Computed values

Crystal  Space group  Theory  Result
PtNaKSiTe4  I4/mcm  the study of doping limits (r2SCAN+rVV10, against HSE06's band edges)  n-type doping limit below the conduction-band bottom 1.38 eV
Sn7TiO16  Immm  the study of doping limits (r2SCAN, against HSE06's band edges)  n-type doping limit below the conduction-band bottom -1.43 eV; p-type doping limit above the valence-band top 0.81 eV
Sn3Zn2CdN6  P31m  the study of doping limits (r2SCAN+rVV10, against HSE06's band edges)  n-type doping limit below the conduction-band bottom -0.73 eV; p-type doping limit above the valence-band top 1.41 eV
Cu3Y3Sb4  I-43d  the study of doping limits (r2SCAN, against HSE06's band edges)  n-type doping limit below the conduction-band bottom -0.04 eV; p-type doping limit above the valence-band top -0.61 eV
TiSi2O6  C2  the study of doping limits (r2SCAN, against HSE06's band edges)  n-type doping limit below the conduction-band bottom -0.34 eV
Cu2AgPSe4  I-4  the study of doping limits (r2SCAN, against HSE06's band edges)  n-type doping limit below the conduction-band bottom 0.66 eV
Na8Sn4O11  P1  the study of doping limits (r2SCAN, against HSE06's band edges)  n-type doping limit below the conduction-band bottom 1.00 eV; p-type doping limit above the valence-band top 0.91 eV
BeTl3Cl5  I4/mcm  the study of doping limits (r2SCAN+rVV10, against HSE06's band edges)  n-type doping limit below the conduction-band bottom 1.26 eV; p-type doping limit above the valence-band top 0.62 eV
Ga2GeSiSe2  R3m  the study of doping limits (r2SCAN+rVV10, against HSE06's band edges)  n-type doping limit below the conduction-band bottom -0.03 eV; p-type doping limit above the valence-band top -0.75 eV
AlCuI4  P-43n  the study of doping limits (r2SCAN+rVV10, against HSE06's band edges)  n-type doping limit below the conduction-band bottom 2.42 eV
olivine-type Mg2GeSe4  -  the study of doping limits (r2SCAN, against HSE06's band edges)  n-type doping limit below the conduction-band bottom 0.32 eV; p-type doping limit above the valence-band top 0.16 eV
ZrGa2Se2S2  P3m1  the study of doping limits (r2SCAN+rVV10, against HSE06's band edges)  n-type doping limit below the conduction-band bottom -0.87 eV
CuAu-ordered InGaSb2  P-4m2  the study of doping limits (r2SCAN+rVV10, against HSE06's band edges)  n-type doping limit below the conduction-band bottom -0.55 eV; p-type doping limit above the valence-band top -0.73 eV
lambda-Ta2O5  Pbam  the study of doping limits (r2SCAN, against HSE06's band edges)  n-type doping limit below the conduction-band bottom -0.15 eV
MgSi2B12  C2/m  the study of doping limits (r2SCAN, against HSE06's band edges)  n-type doping limit below the conduction-band bottom 0.55 eV; p-type doping limit above the valence-band top 0.13 eV; lower doping limit 0.13 eV
Ga3Cu3Te4Se2  C2  the study of doping limits (r2SCAN+rVV10, against HSE06's band edges)  n-type doping limit below the conduction-band bottom 0.69 eV; p-type doping limit above the valence-band top -0.30 eV